Computed values

crystal	space group	method	CBM effective mass [m₀]
InAgRb2F6	Fm-3m	DFT (r2SCAN)	0.47